[DFT (PBEsol)] Gd6 Mo1 O12 (R3̄, No. 148), point defect N_O (next to 4 Gd), 4.17% N (remark: doubtful): total spin magnetic moment of the cell = 83 Bohr magnetons, largest local magnetic moment (spin contribution) = 6.833 Bohr magnetons
[r2SCAN+rVV10] Fe3 Ta1 V2 (P4/mmm, No. 123): calculated bandgap energy = 0.00 eV
[r2SCAN+D3(BJ)] Mo1 S2 Se2 V1 (Pm, No. 6): cell length a = 5.607 Å, b-axis length = 3.239 Å, c = 12.60 Å
[PBEsol+SOC] Co2 Ni1(001) (I4₁/amd, No. 141), 5.2 Å film (remark: doubtful): magnetic moment per atom = 1.44 μB/atom
[DFT (PBEsol)] In2 Mg1 O6 V1 (R3, No. 146), neutral vanadium-on-magnesium antisite, 40-atom cell: electronic DOS in a window of about ±0.4 eV centered on the Fermi energy = 0.393 states/eV per atom, spin polarization around the Fermi energy = 98.85 %, total spin magnetic moment of the cell = 7 Bohr magnetons, largest local magnetic moment (spin contribution) = 1.400 Bohr magnetons
[HISS] Fe4CoPd2Ni (I4/mmm): largest local magnetic moment (spin contribution) = 3.319 Bohr magnetons
[SCAN] SrPd4Ag (F-43m), neutral Ag vacancy, 24-atom cell, from the pure elements (remark: doubtful: it includes the strain energy of another functional's geometry): E_f = 0.68 eV
[HSE06 hybrid DFT] Cs1 K1 Mg2 Sb2 (P4mm, No. 99), neutral point defect V_Cs, 24-atom cell: calculated max. energy gap near EF = 1.686 eV, calculated HOMO-LUMO gap = 0.000 eV
[HSE06 hybrid DFT] BaZnCO3F2 (P63/m), Br substituting for F, 1 in 12: calculated max. energy gap near EF = 6.521 eV, calculated HOMO-LUMO gap = 6.521 eV
[DFT-LDA] Ag10 Ba1 Zn2 (P1̄, No. 2), neutral point defect V_Ag (site 5 of 6), 26-atom cell: electronic DOS in a window of about ±0.4 eV centered on the Fermi energy = 0.327 states/eV per atom
[r2SCAN meta-GGA] Fe5 Pd1 (P2/m, No. 10): volume = 12.5 Å³ per atom
[r2SCAN meta-GGA] I4 Mg1 V1, atomically thin sheet: calculated max. energy gap near EF = 2.199 eV, calculated HOMO-LUMO gap = 2.199 eV
[HSE06 hybrid DFT] Ca1 La1 P1 Te1 (R3m, No. 160): me* = 0.36 m_e
[HSE03] TiTaNbRu3 (P4mm), (110) surface, 6.5 Å film: calculated bandgap energy = 0.00 eV
[r2SCAN meta-GGA] As1 Ru1 Se1(110) (P2₁/c, No. 14), 8.2 Å film: γ_surf = 1.27 J m-2
[SCAN+rVV10] As1 In6 P5 (Pm, No. 6), neutral point defect V_P (site 5 of 5), 24-atom cell, from the pure elements (remark: doubtful: it includes the strain energy of another functional's geometry): E_f = 2.69 eV